Calculated properties

TiNb2WN4 (No. 156) by SCAN+rVV10 → DOS within ~0.2 eV of E_F 0.270 states/eV per atom
Zr4AuGe (No. 97) by DFT-PBEsol → formation energy per atom -0.57 eV atom⁻¹
CdAsSe3 (No. 148) by r²SCAN+D3(BJ) → V/N 25.7 Å³/atom
ScTi2N2 (No. 71) by DFT (r2SCAN) → cell length a 3.113 Å, cell length b 4.126 Å, lattice constant c 9.601 Å, mass per unit volume 4.543 g/cc, average nearest-neighbor distance ⟨d_NN⟩ 2.107 Å
Sc2Ni3Pt (No. 166) by SevenNet-l3i5 (machine-learned potential) → shear modulus (VRH average) 49.53 GPa, Hill-averaged Young's modulus 134.0 GPa, elastic stiffness coefficient c11 244.5 GPa, elastic stiffness coefficient c12 121.1 GPa, elastic stiffness coefficient c13 117.6 GPa, elastic stiffness coefficient c33 183.0 GPa
Ba2RuH6 (No. 225) by DFT (r2SCAN) → V/N 14.4 Å³/atom
KNbO3 (No. 99), under uniaxial strain of -1.5% in the [001] direction by hybrid DFT (HSE06) (remark: doubtful: two programs disagree under PBEsol) → minimum first-shell coordination distance d_min of O 1.827 Å
MgTi2O4 (No. 227), under uniaxial strain of +2% in the [001] direction by hybrid DFT (HSE06) → V/N 10.8 Å³/atom